Crystal	Space group	Method	Result
GaAgY	#12	DFT (r2SCAN)	Debye temperature ΘD from the average sound velocity 300.5 K
CuKSe	#129	DFT (PBEsol)	formation energy -0.60 eV/atom